Computed values

At the HSE06 level, the N dopant at the O site of amorphous In-Ga-O with cation ratio In:Ga = 1:5 (at the oxygen site bound to gallium at 1.87 and 1.94 Å and to indium at 2.16 Å before defect formation) (remark: a learned potential made the glass; not checked against measurements, and a related check on crystals missed; one site in one model) shows an O vacancy filling energy relative to ½N2 (q = 0 empty, q = -1 filled, EF at the CBM, negative if exothermic) of -1.04 eV and an O vacancy filling energy relative to ½N2 (q = +2 empty, q = -1 filled, EF at the CBM, negative if exothermic) of -1.94 eV.
At the RPBE//rev-vdW-DF2 level, SiH surface species on a Mo3Si(110) slab with silicon termination (remark: the same calculation in rev-vdW-DF2 missed its lab check; some starts fell apart, so it may be short-lived) shows a formation energy w.r.t. SiH4(g) + H2(g) of -0.39 eV.
At the HISS level, aluminum on the indium site with added hydrogen near the interface of a-HfO2 on a-In3GaZn2O8 (d_int = 1.5 Å (in a-In3GaZn2O8, from interface #1)) (remark: one site in one model; includes a wider rearrangement of the stack; the passivant doesn't stay bonded at the defect; not checked against measurements) shows a binding energy with respect to atomic H (positive = exothermic binding) at EF = EV of amorphous In3GaZn2O8 of 4.71 eV.
At the r2SCAN+rVV10 level, Zr-doped CaTiO3 perovskite (3 Zr replacing Ti per 8 f.u.) (single SQS, zero stress, space group P1) (remark: not checked against measurements) shows a largest deviation of O from its ideal lattice site of 0.70 Å.
At the ωB97M-V/SMD//B3LYP-D4 level, the aqueous-phase attack of the H2PO4⁻ ion that cleaves the Si–N bond of Si(NH2)3-NHSiH3 (a cluster representing silicon nitride) (extra explicit waters: 3, etchant: 1 M, mechanism: associative) (remark: this method missed its lab check; probably overstates the barrier, as another protonated group would leave first; ωB97M-V's Si-N barriers are far below those from measured etch rates) shows a ΔG‡(25 °C, largest rise from reactants or any earlier minimum, incl. off-path) of 45.2 kJ mol⁻¹ and a log10 of the reaction rate per bond in 1/s from the Eyring equation at 25 °C with 1 M etchant of 4.9.
According to r²SCAN, B at an interstitial site in cubic Rh [Fm-3m] (most stable position, B coordination: 6 Rh) has a B LVM energy (lowest of 3 modes, fixed host) of 78 meV, an energy quantum of the second-highest of the three localised boron vibrations with the host held fixed of 78 meV and a highest vibrational mode energy ħω of B (host atoms fixed) of 78 meV.
According to r²SCAN, an added Al atom (bonded to 3 O at 1.74 to 1.90 Å, 1 N at 2.25 Å and 1 Ti at 3.22 Å; 0.7 Å outside the electrode's outer plane) at Al on N's site (0.7 Å outside the electrode's outer plane) in a stack of TiN(001)/a-HfO2/TiN(001) stack with 5.2 extra O atoms per nm² (remark: one small model of the interface; the stack has a lower, rebuilt form; includes a wider rearrangement of the stack; atoms move off their sites) has a ground-state QTAIM charge of Al of 1.99 e.
At the PBEsol ΔSCF on r2SCAN+rVV10 geometries level, an Al atom (in C5H13AlO; bonded to 2 C and O, and to F of the surface) of reacted AlMe2(OiPr) (turned into C5H13AlFO (with F from the slab, on Si)) on Si(100)-(2×1), with one F on each dimer atom (coverage 0.85 per nm²) (remark: not checked against measurements; other products may be lower) shows a relative Al 2p3/2 binding energy (zero at Al bonded to O and 2 C in gas-phase Me2AlOiPr) of -0.34 eV.